Relaxed structures from a DFT study of O3 adsorbed on Ru(0001) precovered with 1.9 chd per nm²

They can include metastable forms and reference structures, such as a clean host or a free molecule. Learned potentials proposed many of the starting structures, and made any amorphous part.

A slab (C18H24O3Ru100), relaxed in rev-vdW-DF2 with the first 50 atoms held:
145
Lattice="13.5531 0 0 -6.7765 11.7373 0 0 0 22.5" pbc="T T F"
Ru 0 1.565 6
Ru 2.711 1.565 6
Ru 5.421 1.565 6
Ru 8.132 1.565 6
Ru 10.842 1.565 6
Ru -1.355 3.912 6
Ru 1.355 3.912 6
Ru 4.066 3.912 6
Ru 6.777 3.912 6
Ru 9.487 3.912 6
Ru -2.711 6.26 6
Ru 0 6.26 6
Ru 2.711 6.26 6
Ru 5.421 6.26 6
Ru 8.132 6.26 6
Ru -4.066 8.607 6
Ru -1.355 8.607 6
Ru 1.355 8.607 6
Ru 4.066 8.607 6
Ru 6.776 8.607 6
Ru -5.421 10.955 6
Ru -2.711 10.955 6
Ru 0 10.955 6
Ru 2.711 10.955 6
Ru 5.421 10.955 6
Ru 1.355 0.782 8.138
Ru 4.066 0.782 8.138
Ru 6.777 0.782 8.138
Ru 9.487 0.782 8.138
Ru 12.198 0.782 8.138
Ru 0 3.13 8.138
Ru 2.711 3.13 8.138
Ru 5.421 3.13 8.138
Ru 8.132 3.13 8.138
Ru 10.843 3.13 8.138
Ru -1.355 5.477 8.138
Ru 1.355 5.477 8.138
Ru 4.066 5.477 8.138
Ru 6.777 5.477 8.138
Ru 9.487 5.477 8.138
Ru -2.711 7.825 8.138
Ru 0 7.825 8.138
Ru 2.711 7.825 8.138
Ru 5.421 7.825 8.138
Ru 8.132 7.825 8.138
Ru -4.066 10.172 8.138
Ru -1.355 10.172 8.138
Ru 1.355 10.172 8.138
Ru 4.066 10.172 8.138
Ru 6.777 10.172 8.138
Ru 0.005 6.265 10.248
Ru -0.005 1.563 10.25
Ru 2.707 1.558 10.294
Ru 5.425 1.571 10.26
Ru 8.138 1.563 10.28
Ru 10.847 1.561 10.26
Ru -1.359 3.919 10.292
Ru 1.356 3.914 10.312
Ru 4.072 3.905 10.251
Ru 6.777 3.897 10.291
Ru 9.476 3.922 10.259
Ru -2.711 6.251 10.282
Ru 2.717 6.258 10.293
Ru 5.412 6.263 10.281
Ru 8.145 6.27 10.253
Ru -4.081 8.615 10.254
Ru -1.346 8.615 10.29
Ru 1.349 8.61 10.257
Ru 4.082 8.613 10.258
Ru 6.779 8.589 10.254
Ru -2.712 10.94 10.259
Ru 2.709 10.949 10.28
Ru -5.411 10.961 10.282
Ru -0.003 10.961 10.28
Ru 5.409 10.96 10.29
Ru 6.787 0.787 12.321
Ru 9.49 0.771 12.322
Ru 6.83 5.5 12.32
Ru 8.135 7.825 12.32
Ru -2.758 7.859 12.321
Ru 6.773 10.114 12.32
Ru 1.347 10.177 12.319
Ru 4.036 0.714 12.367
Ru 1.362 0.781 12.362
Ru 12.151 0.786 12.373
Ru 0.01 3.141 12.383
Ru 2.696 3.132 12.384
Ru 5.445 3.084 12.375
Ru 8.092 3.112 12.395
Ru 10.8 3.192 12.365
Ru -1.355 5.477 12.361
Ru 1.36 5.464 12.384
Ru 4.066 5.48 12.361
Ru 9.544 5.508 12.39
Ru 2.785 7.831 12.366
Ru 5.424 7.756 12.388
Ru 0.029 7.861 12.371
Ru -1.317 10.143 12.395
Ru -4.119 10.203 12.391
Ru 4.076 10.216 12.395
O -0.025 1.548 13.617
O 4.092 3.897 13.617
O -0.003 6.293 13.622
H 7.002 5.262 14.332
H -2.627 8.124 14.336
H 6.484 10.082 14.33
C 3.86 0.125 14.459
C 9.234 2.754 14.496
C 10.379 3.634 14.458
C 10.047 5.089 14.485
C 4.812 7.531 14.485
C 3.386 7.971 14.457
C 3.195 9.403 14.495
C -4.009 10.845 14.487
C -1.581 11.316 14.496
C 7.886 3.24 14.577
C -1.324 9.906 14.575
C 4.29 10.328 14.574
H 6.03 0.263 14.71
H 9.406 1.688 14.71
H 2.187 9.786 14.713
H -2.622 5.685 14.763
H 4.886 6.468 14.763
H -4.968 11.309 14.765
H 7.144 2.494 14.883
H -0.306 9.639 14.88
H 4.015 11.342 14.882
H 3.706 1.09 14.966
H 11.289 3.282 14.966
H 2.626 7.359 14.966
C 7.61 4.646 15.074
C -2.401 8.961 15.075
C 5.646 9.864 15.072
C 8.88 5.42 15.417
H 8.679 6.503 15.422
H 6.721 8.011 15.42
C 5.682 8.378 15.415
H -4.543 8.951 15.424
C -3.707 9.67 15.419
H 6.924 4.604 15.939
H -2.018 8.391 15.942
H 5.954 10.48 15.937
H 9.182 5.142 16.449
H 5.29 8.256 16.448
H -3.618 10.071 16.451

A slab (C18H24O3Ru100), relaxed in rev-vdW-DF2 with the first 50 atoms held:
145
Lattice="13.5531 0 0 -6.7765 11.7373 0 0 0 22.5" pbc="T T F"
Ru 0 1.565 6
Ru 2.711 1.565 6
Ru 5.421 1.565 6
Ru 8.132 1.565 6
Ru 10.842 1.565 6
Ru -1.355 3.912 6
Ru 1.355 3.912 6
Ru 4.066 3.912 6
Ru 6.777 3.912 6
Ru 9.487 3.912 6
Ru -2.711 6.26 6
Ru 0 6.26 6
Ru 2.711 6.26 6
Ru 5.421 6.26 6
Ru 8.132 6.26 6
Ru -4.066 8.607 6
Ru -1.355 8.607 6
Ru 1.355 8.607 6
Ru 4.066 8.607 6
Ru 6.776 8.607 6
Ru -5.421 10.955 6
Ru -2.711 10.955 6
Ru 0 10.955 6
Ru 2.711 10.955 6
Ru 5.421 10.955 6
Ru 1.355 0.782 8.138
Ru 4.066 0.782 8.138
Ru 6.777 0.782 8.138
Ru 9.487 0.782 8.138
Ru 12.198 0.782 8.138
Ru 0 3.13 8.138
Ru 2.711 3.13 8.138
Ru 5.421 3.13 8.138
Ru 8.132 3.13 8.138
Ru 10.843 3.13 8.138
Ru -1.355 5.477 8.138
Ru 1.355 5.477 8.138
Ru 4.066 5.477 8.138
Ru 6.777 5.477 8.138
Ru 9.487 5.477 8.138
Ru -2.711 7.825 8.138
Ru 0 7.825 8.138
Ru 2.711 7.825 8.138
Ru 5.421 7.825 8.138
Ru 8.132 7.825 8.138
Ru -4.066 10.172 8.138
Ru -1.355 10.172 8.138
Ru 1.355 10.172 8.138
Ru 4.066 10.172 8.138
Ru 6.777 10.172 8.138
Ru 0.011 1.562 10.232
Ru -2.694 6.276 10.245
Ru 2.718 1.57 10.265
Ru 5.42 1.56 10.263
Ru 8.127 1.569 10.271
Ru 10.848 1.556 10.271
Ru -1.376 3.911 10.277
Ru 1.366 3.923 10.284
Ru 4.074 3.908 10.288
Ru 6.763 3.917 10.275
Ru 9.5 3.913 10.267
Ru -0.001 6.265 10.287
Ru 2.698 6.272 10.272
Ru 5.419 6.263 10.275
Ru 8.126 6.261 10.282
Ru -4.057 8.601 10.259
Ru -1.354 8.618 10.251
Ru 1.351 8.6 10.263
Ru 4.061 8.616 10.262
Ru 6.783 8.605 10.278
Ru -5.415 10.957 10.263
Ru -2.717 10.958 10.277
Ru 0.016 10.952 10.277
Ru 2.705 10.952 10.273
Ru 5.417 10.966 10.269
Ru 1.364 0.747 12.303
Ru 4.061 0.774 12.341
Ru 6.816 0.783 12.312
Ru 9.443 0.79 12.342
Ru -0.01 3.139 12.304
Ru 8.087 3.205 12.342
Ru -1.379 5.47 12.316
Ru 1.325 5.468 12.316
Ru 4.043 5.498 12.332
Ru -2.745 7.827 12.308
Ru 2.764 7.838 12.339
Ru 4.131 10.149 12.302
Ru -4.098 10.156 12.32
Ru -1.38 10.186 12.325
Ru 6.806 10.193 12.314
Ru 5.42 3.1 12.433
Ru 10.832 3.118 12.415
Ru 9.55 5.474 12.388
Ru 5.446 7.829 12.383
Ru 8.114 7.87 12.42
Ru 1.405 10.181 12.446
Ru 12.251 0.742 12.48
Ru 2.688 3.196 12.457
Ru 6.785 5.471 12.482
Ru -0.038 7.793 12.458
O 6.754 7.119 13.725
O 7.79 4.444 14.054
H 4.162 5.793 14.212
H -1.648 10.312 14.212
C 10.489 1.579 14.3
H 0.155 3.154 14.253
O 8.984 5.298 14.271
H 9.429 1.209 14.393
C 4.304 2.145 14.357
C 1.697 8.795 14.353
C 11.557 0.612 14.514
H 4.455 1.046 14.479
C 2.945 2.633 14.523
C 2.714 4.05 14.541
C 0.626 7.815 14.516
H 2.736 8.426 14.508
C 12.903 1.09 14.597
C 5.415 3.021 14.619
C 10.706 2.969 14.592
C -0.732 8.257 14.558
C 1.44 10.191 14.619
H 9.823 3.563 14.838
H 4.525 11.333 14.831
H 0.096 0.362 14.931
H 2.189 1.92 14.859
H 6.361 2.537 14.886
H 1.723 4.368 14.881
H 0.894 6.815 14.87
H -1.471 7.521 14.889
H 2.31 10.769 14.949
C -0.394 2.525 15.027
C 3.839 4.981 14.959
C -1.038 9.689 14.96
C -1.644 3.291 15.442
C 5.094 4.255 15.436
H -1.451 4.376 15.431
C 0.181 10.497 15.405
H -0.045 11.576 15.36
H 5.952 4.941 15.456
H 3.459 5.649 15.754
H -1.791 9.662 15.769
H 0.341 2.528 15.853
H 11.665 3.022 16.491
H 4.919 3.924 16.481
H 0.381 10.261 16.471

A slab (C18H24O3Ru100), relaxed in rev-vdW-DF2 with the first 50 atoms held:
145
Lattice="13.5531 0 0 -6.7765 11.7373 0 0 0 22.5" pbc="T T F"
Ru 0 1.565 6
Ru 2.711 1.565 6
Ru 5.421 1.565 6
Ru 8.132 1.565 6
Ru 10.842 1.565 6
Ru -1.355 3.912 6
Ru 1.355 3.912 6
Ru 4.066 3.912 6
Ru 6.777 3.912 6
Ru 9.487 3.912 6
Ru -2.711 6.26 6
Ru 0 6.26 6
Ru 2.711 6.26 6
Ru 5.421 6.26 6
Ru 8.132 6.26 6
Ru -4.066 8.607 6
Ru -1.355 8.607 6
Ru 1.355 8.607 6
Ru 4.066 8.607 6
Ru 6.776 8.607 6
Ru -5.421 10.955 6
Ru -2.711 10.955 6
Ru 0 10.955 6
Ru 2.711 10.955 6
Ru 5.421 10.955 6
Ru 1.355 0.782 8.138
Ru 4.066 0.782 8.138
Ru 6.777 0.782 8.138
Ru 9.487 0.782 8.138
Ru 12.198 0.782 8.138
Ru 0 3.13 8.138
Ru 2.711 3.13 8.138
Ru 5.421 3.13 8.138
Ru 8.132 3.13 8.138
Ru 10.843 3.13 8.138
Ru -1.355 5.477 8.138
Ru 1.355 5.477 8.138
Ru 4.066 5.477 8.138
Ru 6.777 5.477 8.138
Ru 9.487 5.477 8.138
Ru -2.711 7.825 8.138
Ru 0 7.825 8.138
Ru 2.711 7.825 8.138
Ru 5.421 7.825 8.138
Ru 8.132 7.825 8.138
Ru -4.066 10.172 8.138
Ru -1.355 10.172 8.138
Ru 1.355 10.172 8.138
Ru 4.066 10.172 8.138
Ru 6.777 10.172 8.138
Ru -4.07 8.599 10.236
Ru 0.006 1.573 10.265
Ru 2.71 1.567 10.262
Ru 5.418 1.562 10.267
Ru 8.118 1.576 10.28
Ru 10.849 1.569 10.274
Ru -1.347 3.916 10.257
Ru 1.345 3.901 10.31
Ru 4.058 3.912 10.281
Ru 6.778 3.916 10.253
Ru 9.471 3.917 10.255
Ru -2.699 6.26 10.277
Ru -0.002 6.268 10.269
Ru 2.706 6.26 10.277
Ru 5.422 6.255 10.286
Ru 8.137 6.258 10.272
Ru -1.338 8.606 10.279
Ru 1.338 8.583 10.282
Ru 4.064 8.61 10.259
Ru 6.78 8.608 10.268
Ru -0.006 10.946 10.256
Ru 2.719 10.938 10.287
Ru 5.415 10.936 10.258
Ru -5.426 10.963 10.272
Ru -2.692 10.961 10.287
Ru 12.194 0.731 12.34
Ru 6.747 0.804 12.312
Ru 9.444 0.768 12.299
Ru 10.801 3.14 12.34
Ru 5.464 3.154 12.32
Ru 4.05 5.469 12.335
Ru 6.769 5.487 12.335
Ru 2.76 7.83 12.329
Ru 5.42 7.809 12.332
Ru 8.157 7.834 12.299
Ru -2.753 7.858 12.303
Ru -4.081 10.123 12.283
Ru 1.36 10.153 12.326
Ru 1.348 0.758 12.36
Ru 4.113 0.785 12.373
Ru 8.137 3.073 12.382
Ru 2.74 3.238 12.412
Ru 1.466 5.433 12.399
Ru -1.369 5.458 12.357
Ru 9.497 5.506 12.399
Ru 4.035 10.2 12.385
Ru 6.821 10.155 12.399
Ru -1.419 10.234 12.464
Ru -0.071 3.084 12.586
Ru -0.017 7.887 12.637
O 2.747 1.599 13.556
O 0.061 6.082 13.591
H 1.635 10.385 14.204
O 0.092 3.117 14.308
C 12.125 0.123 14.434
C 8.827 2.788 14.441
C 10.232 3.289 14.435
H 7.053 5.315 14.397
H 5.523 8.097 14.397
C 10.368 4.726 14.503
C -1.926 9.461 14.483
C 4.216 10.893 14.463
C 6.665 11.261 14.485
C 9.241 5.602 14.592
C -0.999 8.34 14.609
C 6.862 9.847 14.584
C -1.436 10.803 14.602
H 0.736 0.189 14.704
H 8.8 1.715 14.709
H -2.186 5.121 14.734
C 0.41 8.565 14.703
H -2.987 9.258 14.68
H 3.292 11.419 14.757
H -2.189 11.564 14.838
H 9.473 6.63 14.894
H 7.874 9.536 14.87
H 12.034 1.08 14.963
H 11.013 2.724 14.959
H -1.397 7.385 14.964
C 0.933 9.954 14.996
H 7.048 0.278 15.149
C 7.91 5.079 15.102
H 0.998 7.746 15.128
C 5.753 8.954 15.103
C -0.128 11.002 15.33
H 6.887 3.182 15.371
C 7.915 3.577 15.391
H 3.615 9.003 15.392
C 4.46 9.708 15.407
H 1.657 9.884 15.827
H 7.623 5.642 16.011
H 6.105 8.419 16.005
H 8.303 3.429 16.421
H 4.531 10.111 16.44
H -0.348 10.948 16.416

A slab (C18H24O3Ru100), relaxed in rev-vdW-DF2 with the first 50 atoms held:
145
Lattice="13.5531 0 0 -6.7765 11.7373 0 0 0 22.5" pbc="T T F"
Ru 0 1.565 6
Ru 2.711 1.565 6
Ru 5.421 1.565 6
Ru 8.132 1.565 6
Ru 10.842 1.565 6
Ru -1.355 3.912 6
Ru 1.355 3.912 6
Ru 4.066 3.912 6
Ru 6.777 3.912 6
Ru 9.487 3.912 6
Ru -2.711 6.26 6
Ru 0 6.26 6
Ru 2.711 6.26 6
Ru 5.421 6.26 6
Ru 8.132 6.26 6
Ru -4.066 8.607 6
Ru -1.355 8.607 6
Ru 1.355 8.607 6
Ru 4.066 8.607 6
Ru 6.776 8.607 6
Ru -5.421 10.955 6
Ru -2.711 10.955 6
Ru 0 10.955 6
Ru 2.711 10.955 6
Ru 5.421 10.955 6
Ru 1.355 0.782 8.138
Ru 4.066 0.782 8.138
Ru 6.777 0.782 8.138
Ru 9.487 0.782 8.138
Ru 12.198 0.782 8.138
Ru 0 3.13 8.138
Ru 2.711 3.13 8.138
Ru 5.421 3.13 8.138
Ru 8.132 3.13 8.138
Ru 10.843 3.13 8.138
Ru -1.355 5.477 8.138
Ru 1.355 5.477 8.138
Ru 4.066 5.477 8.138
Ru 6.777 5.477 8.138
Ru 9.487 5.477 8.138
Ru -2.711 7.825 8.138
Ru 0 7.825 8.138
Ru 2.711 7.825 8.138
Ru 5.421 7.825 8.138
Ru 8.132 7.825 8.138
Ru -4.066 10.172 8.138
Ru -1.355 10.172 8.138
Ru 1.355 10.172 8.138
Ru 4.066 10.172 8.138
Ru 6.777 10.172 8.138
Ru -0.009 1.56 10.247
Ru 4.074 3.919 10.245
Ru 0.001 6.261 10.247
Ru 6.779 8.592 10.246
Ru 2.707 1.564 10.29
Ru 5.423 1.573 10.258
Ru 8.136 1.566 10.283
Ru 10.848 1.56 10.261
Ru -1.359 3.92 10.291
Ru 1.357 3.918 10.309
Ru 6.778 3.902 10.296
Ru 9.475 3.922 10.258
Ru 2.716 6.249 10.297
Ru -2.71 6.251 10.282
Ru 5.413 6.269 10.294
Ru 8.14 6.269 10.251
Ru -4.085 8.616 10.261
Ru -1.344 8.617 10.283
Ru 1.352 8.607 10.269
Ru 4.077 8.599 10.258
Ru -2.716 10.941 10.257
Ru 2.723 10.948 10.289
Ru -5.408 10.966 10.28
Ru -0.004 10.965 10.266
Ru 5.404 10.951 10.295
Ru 6.782 0.789 12.317
Ru 9.492 0.762 12.326
Ru 6.829 5.495 12.321
Ru 2.724 7.833 12.343
Ru 8.15 7.823 12.315
Ru -2.753 7.86 12.316
Ru 6.786 10.13 12.316
Ru 1.33 10.185 12.301
Ru 4.044 0.723 12.357
Ru 1.36 0.79 12.36
Ru 12.149 0.779 12.375
Ru 0.005 3.123 12.375
Ru 2.701 3.144 12.382
Ru 5.442 3.093 12.373
Ru 8.092 3.116 12.397
Ru 10.802 3.186 12.36
Ru -1.36 5.477 12.363
Ru 1.37 5.464 12.388
Ru 4.057 5.495 12.374
Ru 9.547 5.506 12.392
Ru 0.026 7.878 12.365
Ru -1.312 10.149 12.39
Ru -4.101 10.213 12.392
Ru 4.024 10.192 12.441
Ru 5.452 7.786 12.487
O -0.025 1.54 13.632
O 4.099 3.911 13.622
O 0 6.305 13.607
H 6.904 10.418 14.2
H 7.029 5.247 14.35
H -2.561 8.133 14.349
C 3.663 8.823 14.331
C 3.948 0.135 14.45
C 9.256 2.737 14.493
C 10.405 3.611 14.455
C 10.08 5.068 14.48
C 4.743 7.859 14.537
H 2.623 8.432 14.454
C -3.926 10.862 14.491
C -1.496 11.313 14.476
C 7.911 3.229 14.581
C 6.089 8.328 14.594
C -1.25 9.903 14.567
C 3.881 10.224 14.614
H 6.125 0.256 14.674
H 9.427 1.669 14.701
H -2.585 5.66 14.755
H -4.867 11.351 14.784
H 7.165 2.487 14.886
H 4.48 6.864 14.903
H -0.227 9.628 14.85
H 2.989 10.794 14.9
H 3.808 1.098 14.963
H 11.315 3.254 14.959
H 6.834 7.616 14.963
C 6.355 9.775 14.969
C 7.645 4.635 15.088
C -2.326 8.97 15.084
C 8.922 5.4 15.424
H 8.733 6.486 15.439
H -4.455 8.968 15.444
C -3.624 9.691 15.429
C 5.117 10.549 15.421
H 5.326 11.631 15.398
H 7.115 9.792 15.769
H 6.969 4.588 15.962
H -1.942 8.405 15.953
H 9.231 5.114 16.451
H -3.529 10.098 16.459
H 4.914 10.282 16.479

A slab (C18H24O3Ru100), relaxed in rev-vdW-DF2 with the first 50 atoms held:
145
Lattice="13.5531 0 0 -6.7765 11.7373 0 0 0 27.5" pbc="T T F"
Ru 0 1.565 6
Ru 2.711 1.565 6
Ru 5.421 1.565 6
Ru 8.132 1.565 6
Ru 10.842 1.565 6
Ru -1.355 3.912 6
Ru 1.355 3.912 6
Ru 4.066 3.912 6
Ru 6.777 3.912 6
Ru 9.487 3.912 6
Ru -2.711 6.26 6
Ru 0 6.26 6
Ru 2.711 6.26 6
Ru 5.421 6.26 6
Ru 8.132 6.26 6
Ru -4.066 8.607 6
Ru -1.355 8.607 6
Ru 1.355 8.607 6
Ru 4.066 8.607 6
Ru 6.776 8.607 6
Ru -5.421 10.955 6
Ru -2.711 10.955 6
Ru 0 10.955 6
Ru 2.711 10.955 6
Ru 5.421 10.955 6
Ru 1.355 0.782 8.138
Ru 4.066 0.782 8.138
Ru 6.777 0.782 8.138
Ru 9.487 0.782 8.138
Ru 12.198 0.782 8.138
Ru 0 3.13 8.138
Ru 2.711 3.13 8.138
Ru 5.421 3.13 8.138
Ru 8.132 3.13 8.138
Ru 10.843 3.13 8.138
Ru -1.355 5.477 8.138
Ru 1.355 5.477 8.138
Ru 4.066 5.477 8.138
Ru 6.777 5.477 8.138
Ru 9.487 5.477 8.138
Ru -2.711 7.825 8.138
Ru 0 7.825 8.138
Ru 2.711 7.825 8.138
Ru 5.421 7.825 8.138
Ru 8.132 7.825 8.138
Ru -4.066 10.172 8.138
Ru -1.355 10.172 8.138
Ru 1.355 10.172 8.138
Ru 4.066 10.172 8.138
Ru 6.777 10.172 8.138
Ru 0.02 1.554 10.279
Ru 2.705 1.563 10.283
Ru 5.433 1.567 10.272
Ru 8.13 1.573 10.254
Ru 10.844 1.57 10.287
Ru -1.36 3.906 10.26
Ru 1.352 3.915 10.254
Ru 4.067 3.918 10.276
Ru 6.783 3.919 10.253
Ru 9.493 3.921 10.266
Ru -2.71 6.249 10.281
Ru -0.007 6.255 10.283
Ru 2.711 6.257 10.281
Ru 5.416 6.263 10.275
Ru 8.134 6.267 10.278
Ru -4.076 8.616 10.27
Ru -1.349 8.608 10.28
Ru 1.353 8.615 10.284
Ru 4.067 8.615 10.263
Ru 6.774 8.616 10.286
Ru -5.418 10.942 10.263
Ru 2.695 10.944 10.291
Ru -2.712 10.956 10.275
Ru -0.006 10.964 10.262
Ru 5.414 10.95 10.255
Ru 4.096 0.843 12.305
Ru 9.492 0.807 12.322
Ru 12.192 0.79 12.318
Ru 0.049 3.128 12.309
Ru 2.73 3.15 12.329
Ru 8.11 3.149 12.308
Ru 10.859 3.141 12.337
Ru 5.414 3.162 12.324
Ru 1.38 5.472 12.332
Ru 4.069 5.478 12.347
Ru 6.744 5.475 12.326
Ru 0.031 7.779 12.318
Ru 2.721 7.802 12.334
Ru 5.403 7.801 12.333
Ru 8.091 7.805 12.316
Ru -2.698 7.851 12.324
Ru 4.066 10.142 12.322
Ru -4.016 10.188 12.349
Ru -1.358 10.153 12.344
Ru 1.405 0.792 12.441
Ru -1.328 5.457 12.433
Ru 1.346 10.133 12.442
Ru 6.776 0.844 12.478
Ru 9.457 5.535 12.468
Ru 6.733 10.15 12.476
H 9.666 0.912 14.243
H -2.764 8.122 14.231
H 12.052 0.928 14.251
C -0.025 10.496 14.334
C -4.98 11.177 14.325
C -2.404 4.476 14.385
C 6.406 0.167 14.519
H 11.349 3.392 14.53
C 9.773 4.915 14.539
H -0.853 9.763 14.481
C 7.516 10.183 14.512
H -3.932 10.816 14.467
C 1.534 0.832 14.614
C 7.443 1.143 14.604
C -1.317 5.399 14.614
C 9.479 6.313 14.588
C 1.314 10.042 14.627
C 6.157 10.61 14.605
H 5.401 0.404 14.881
H 2.404 1.437 14.892
H 9.026 4.181 14.855
H -0.364 4.941 14.902
H 8.472 6.573 14.928
H 1.411 8.99 14.916
H 7.803 9.186 14.859
C 12.629 0.304 15.017
C 8.841 0.709 15.011
H 7.137 2.127 14.97
C -2.985 7.29 14.991
H 5.446 9.862 14.969
C 0.303 1.107 15.449
H 0.072 2.186 15.447
C -1.669 6.635 15.414
H -0.847 7.369 15.376
H 3.207 10.652 15.454
C 2.158 10.986 15.453
H 11.887 0.283 15.836
H 9.188 1.373 15.824
H -3.365 7.924 15.815
H 0.545 0.837 16.498
H -1.764 6.333 16.477
H 1.798 10.919 16.499
O -0.123 10.593 18.165
O -2.11 10.595 19.156
O -0.829 10.765 19.258

A slab (C18H24O3Ru100), relaxed in rev-vdW-DF2 with the first 50 atoms held:
145
Lattice="13.5531 0 0 -6.7765 11.7373 0 0 0 25" pbc="T T F"
Ru 0 1.565 6
Ru 2.711 1.565 6
Ru 5.421 1.565 6
Ru 8.132 1.565 6
Ru 10.842 1.565 6
Ru -1.355 3.912 6
Ru 1.355 3.912 6
Ru 4.066 3.912 6
Ru 6.777 3.912 6
Ru 9.487 3.912 6
Ru -2.711 6.26 6
Ru 0 6.26 6
Ru 2.711 6.26 6
Ru 5.421 6.26 6
Ru 8.132 6.26 6
Ru -4.066 8.607 6
Ru -1.355 8.607 6
Ru 1.355 8.607 6
Ru 4.066 8.607 6
Ru 6.776 8.607 6
Ru -5.421 10.955 6
Ru -2.711 10.955 6
Ru 0 10.955 6
Ru 2.711 10.955 6
Ru 5.421 10.955 6
Ru 1.355 0.782 8.138
Ru 4.066 0.782 8.138
Ru 6.777 0.782 8.138
Ru 9.487 0.782 8.138
Ru 12.198 0.782 8.138
Ru 0 3.13 8.138
Ru 2.711 3.13 8.138
Ru 5.421 3.13 8.138
Ru 8.132 3.13 8.138
Ru 10.843 3.13 8.138
Ru -1.355 5.477 8.138
Ru 1.355 5.477 8.138
Ru 4.066 5.477 8.138
Ru 6.777 5.477 8.138
Ru 9.487 5.477 8.138
Ru -2.711 7.825 8.138
Ru 0 7.825 8.138
Ru 2.711 7.825 8.138
Ru 5.421 7.825 8.138
Ru 8.132 7.825 8.138
Ru -4.066 10.172 8.138
Ru -1.355 10.172 8.138
Ru 1.355 10.172 8.138
Ru 4.066 10.172 8.138
Ru 6.777 10.172 8.138
Ru 0.005 6.265 10.249
Ru -0.005 1.563 10.251
Ru 2.706 1.559 10.293
Ru 5.425 1.571 10.26
Ru 8.138 1.563 10.28
Ru 10.847 1.56 10.26
Ru -1.359 3.919 10.292
Ru 1.356 3.914 10.312
Ru 4.072 3.905 10.251
Ru 6.777 3.897 10.29
Ru 9.475 3.922 10.259
Ru -2.711 6.25 10.282
Ru 2.717 6.258 10.293
Ru 5.412 6.263 10.281
Ru 8.145 6.27 10.253
Ru -4.082 8.615 10.253
Ru -1.346 8.614 10.289
Ru 1.349 8.609 10.257
Ru 4.082 8.613 10.259
Ru 6.778 8.589 10.254
Ru -2.712 10.938 10.259
Ru 2.709 10.949 10.28
Ru -5.41 10.961 10.283
Ru -0.003 10.96 10.28
Ru 5.41 10.96 10.289
Ru 6.787 0.785 12.321
Ru 9.489 0.771 12.322
Ru 6.829 5.5 12.32
Ru 8.135 7.825 12.32
Ru -2.759 7.858 12.321
Ru 6.773 10.114 12.32
Ru 1.348 10.177 12.319
Ru 4.038 0.715 12.365
Ru 1.362 0.78 12.363
Ru 12.151 0.785 12.373
Ru 0.01 3.141 12.383
Ru 2.696 3.131 12.384
Ru 5.445 3.084 12.375
Ru 8.091 3.112 12.396
Ru 10.799 3.19 12.364
Ru -1.355 5.477 12.361
Ru 1.36 5.464 12.384
Ru 4.066 5.48 12.361
Ru 9.545 5.506 12.391
Ru 2.785 7.832 12.365
Ru 5.423 7.756 12.388
Ru 0.029 7.861 12.371
Ru -1.317 10.142 12.396
Ru -4.119 10.204 12.391
Ru 4.077 10.216 12.397
O -0.026 1.549 13.617
O 4.093 3.897 13.617
O -0.003 6.293 13.621
H 7.003 5.271 14.336
H -2.651 8.12 14.337
H 6.498 10.07 14.332
C 3.876 0.123 14.457
C 9.223 2.751 14.495
C 10.374 3.624 14.456
C 10.05 5.082 14.485
C 4.805 7.532 14.483
C 3.382 7.983 14.456
C 3.204 9.416 14.495
C -4.003 10.854 14.486
C -1.57 11.299 14.496
C 7.879 3.244 14.578
C -1.328 9.888 14.577
C 4.305 10.332 14.576
H 6.048 0.238 14.71
H 9.39 1.684 14.707
H 2.198 9.806 14.713
H -2.616 5.673 14.762
H 4.872 6.468 14.761
H -4.957 11.329 14.763
H 7.132 2.503 14.882
H -0.313 9.608 14.88
H 4.039 11.35 14.884
H 3.732 1.088 14.965
H 11.281 3.268 14.966
H 2.619 7.376 14.965
C 7.611 4.652 15.076
C -2.415 8.954 15.077
C 5.658 9.857 15.072
C 8.885 5.419 15.417
H 8.69 6.503 15.422
H 6.717 7.994 15.42
C 5.682 8.371 15.415
H -4.557 8.968 15.426
C -3.714 9.677 15.419
H 6.926 4.613 15.943
H -2.039 8.38 15.943
H 5.97 10.47 15.938
H 9.186 5.139 16.449
H 5.289 8.252 16.448
H -3.62 10.079 16.451
